First-principles data

Calculations on CH3CH2CH2(a) → CH3CHCH2(a) + H(a) on the Rh(100) facet with r2SCAN+rVV10//rev-vdW-DF2 (remark: not checked against measurements) yield a ΔE of reaction with adsorbates at infinite separation of -0.56 eV.
With ωB97M-V/SMD//B3LYP-D4, we obtain for the aqueous cleavage of the Si-O bond of Si(OH)-O at a corner of the cube Si8O12, whose other corners bear H (a cluster model of SiO2) by water (helped by H3PO4) (3 further explicit waters, etchant at 1 mol/L, associative path) (remark: this method missed its lab check) a ΔG‡ at 25 °C (maximum rise in G from the reactants or any prior minimum) of 96.0 kJ mol⁻¹, a log₁₀(k_TST/s⁻¹) per bond (25 °C, [etchant] = 1 M) of -4.0 and a dilute-limit log k at 25 °C (k = second-order Eyring rate constant per bond in M⁻¹ s⁻¹) of -4.0.
Calculations on a nitrogen dopant on an oxygen site (NO) in hafnium zirconate (HfZrO4) [Pc, No. 7] (O position, neighbour shell 2 Hf + 1 Zr averaging 2.11 Å, spin moment 1 μB at q = +2, 0 μB at q = +1, metastable at q = +2) with DD-r2SCAN (remark: the host also self-traps holes; such barriers missed their lab check, and real ones can be far lower) yield a classical hole capture barrier at charge +1 from the configuration coordinate diagram of 0.08 eV and an activation barrier for capture of a hole at charge +1, Marcus model of 0.06 eV.
With r²SCAN, we obtain for a hafnium dopant on a magnesium site (HfMg) in magnesium monoxide (MgO) (net spin moment: 0 μB for charge +2, 1 μB for charge +1) (remark: such values missed their lab check) a ΔE_rel at q = +2, initial geometry q = +1 of 1.28 eV, a Huang–Rhys factor in charge state +2, starting from the geometry of charge state +1 of 16, an effective phonon energy ħΩ in charge state +2, along the +2/+1 configuration coordinate of 78 meV, an effective phonon energy ħΩ in charge state +1, along the +2/+1 configuration coordinate of 75 meV and a 0 K emission peak width (FWHM) for capture of a VBM hole by the +1 charge state of 0.74 eV.
Calculations on the etch step (*C)CH3 + H(g) → *C• + CH4(g) (H• breaking the last C-C back bond; once the site has reacted with 2 H2) on diamond(100)-2×1 with two H per surface dimer, one on each atom (1.01 nm² supercell) with rev-vdW-DF2//r2SCAN+rVV10 (remark: not checked against measurements) yield an adsorption energy of the unreacted molecule (negative = exothermic) of -0.11 eV, a reaction energy from the separated reactants to the separated products of -3.92 eV, a reaction energy from the separated reactants to the adsorbed products, before desorption of -4.07 eV and an energy of the desorbed gaseous product relative to its adsorbed state of 0.14 eV.
With r2SCAN ΔSCF on r2SCAN+rVV10 geometries, we obtain for an O atom (bonded to C and In; accepting 2 H bonds from O) of intact adsorbed InMe2(OiPr) on (101) surface of α-cristobalite SiO2 with a single-silanol density of 4.9 nm⁻² (surface coverage 0.61 nm⁻²) (remark: not checked against measurements; at best metastable, as a reacted form is lower) a core-level O 1s binding-energy shift (relative to O bonded to C and In in gaseous InMe2(OiPr)) of 0.82 eV, an initial-state part of the O 1s shift (relative to O bonded to C and In in gaseous InMe2(OiPr)) of 1.41 eV and a final-state (screening) part of the O 1s shift (relative to O bonded to C and In in gaseous InMe2(OiPr)) of -0.59 eV.
Calculations on Ge on Ga's site next to interstitial F in wurtzite GaN [P63mc] (charge 0, Cs symmetry, local vibrational mode: the highest of 8 found about its light atoms, mostly of atoms other than the defect's F) with PBEsol at r2SCAN's lattice (remark: further local modes may be missing) yield a harmonic vibrational wavenumber of 783 1/cm.
Calculations on Al substituting for Si at the coincidence interface of tetragonal MoSi2(110) with bcc Ta(110) (one solute atom per 1.06 nm², matched at 3:7 surface cells, rotated by 24.7°, Ta strained by 1.4% and -3.1%) with RPBE (remark: not checked against measurements; an idealized interface, with no sites tried inside the Ta) yield a segregation energy at the most stable site, relative to a substitutional site in bulk MoSi2 (negative = favorable segregation) of 0.15 eV.
With HSE06, we obtain for a complex of a chlorine dopant on a carbon site and a titanium dopant on a silicon site (ClC–TiSi) in 4H-carborundum (4H polytype, charge 0, spin 1/2, on the quasi-cubic site of C and the quasi-cubic site of Si, about Cs symmetry, nucleus: Si with 3 C at 1.82 to 1.84 Å and 1 Cl at 2.24 Å, 3.84 Å from the atom with the most spin, mean of 2 alike) (remark: the ground state is unsure; the isotropic part lacks core polarization) a ²⁹Si isotropic hyperfine coupling constant of -10.3 MHz and an anisotropic part b of the silicon-29 hyperfine interaction (where A∥ = a + 2b) of -1.11 MHz.
Calculations on Sc on Mo's site in MoN [Pnma] (rich limits set by the pure elements or spontaneous vacancies, ignoring other compounds) with RPBE on r2SCAN geometries (remark: not checked against measurements; the perfect host can distort, which makes this less sure) yield a solution energy of Sc under Mo-rich conditions, relative to bulk Sc of -2.38 eV and a solution energy of Sc under N-rich conditions, relative to bulk Sc of -2.82 eV.
With LAK on r2SCAN geometries, we obtain for an O atom (bonded to 3 Ga; to 3 Ga and 1 Zn without the defect; 2.56 Å from the defect) at an O vacancy holding one H (charge -1; as H on metal; the missing O was bonded to 1 In, 1 Ga and 1 Zn; nearest metals Ga at 1.7 Å, In at 2.0 Å, Zn at 2.2 Å, Ga at 3.2 Å and Ga at 3.7 Å) in amorphous indium gallium zinc oxide with an atomic ratio of In:Ga:Zn = 1:4:1 (remark: such values missed their lab check; a learned potential made the glass; metals trap two of the electrons, and in HSE06 such forms are almost never as stable as charge +1) a C_Q (e²qQ/h) of ¹⁷O of 4.03 MHz.
With PBE0-D3(BJ)/SMD//B3LYP-D4, we obtain for the oxidative attack of H2O2 on the Ge–Si bond of the GeH2(SiH3)–SiH3 cluster model of SiGe in water (multistep oxidation in 1 M etchant with 4 extra explicit solvent waters) (remark: this method missed its lab check) a ΔG(separated reactants → reactant complex) at 25 °C of 26.6 kJ mol⁻¹, a Gibbs free energy of the intermediate (bond intact) relative to the separated reactants at 25 °C of 96.5 kJ mol⁻¹, a Gibbs energy of the second transition state relative to the separated reactants (Ge-O forms, Ge-Si breaks, O-O breaks and H transfer, 25 °C) of 107.2 kJ/mol and a relative free energy of the product complex (PC) at 25 °C, with the sum of the isolated reactants set to zero of -378.7 kJ mol⁻¹.